Compound	Symmetry	Theory	C11 [GPa]	C12 [GPa]	C13 [GPa]	C33 [GPa]	C44 [GPa]	C14 [GPa]
Ca2LaAg2Al7	R-3m	r2SCAN meta-GGA	134	39.7	43.1	144	51.8	-2.8